{"compound": "substitutional Ti on Ru sites at the Σ3 (112)[1-10] STGB in CsCl-structured RuAl", "system": "1.15 at/nm² of solute", "method": "DFT-PBEsol", "remark": "not checked against measurements", "segregation energy from the same sort of site in bulk RuAl (negative if bound) at the most stable site [eV]": -0.84}